Computed values

CrV₂S₄ (space group #2) / PBEsol+DMFT / largest lasting moment of a d shell in the paramagnet 2.768 μB / largest instantaneous moment of a d shell 3.091 μB
Ca₂MnSbO₆ (space group #12) / PBEsol+DMFT (remark: not the ground state) / largest lasting moment of a d shell in the paramagnet 3.893 μB / largest instantaneous moment of a d shell 3.972 μB